Calculated properties

1. hafnium at the coincidence-lattice interface of ruthenium (0001) with the titanium-terminated (111) face of TiN, one solute atom per 1.01 nm², matched at 16:13 surface cells, rotated by 13.9°, TiN strained by 0.3% and 0.3%: r²SCAN (remark: not checked against measurements; an idealized interface, with no sites tried inside the TiN; the conductor would break within itself first) free-surface segregation energy from a substitutional site in bulk Ru (negative if bound) (solute on the Ru fracture surface) -1.28 eV
2. In impurity in the Σ7 (0001) twist GB of hcp Ru, one solute atom per 1.33 nm²: r²SCAN (remark: not checked against measurements) free-surface segregation energy from a substitutional site in bulk Ru (negative if bound) (solute at its most stable site on either fracture surface) -2.57 eV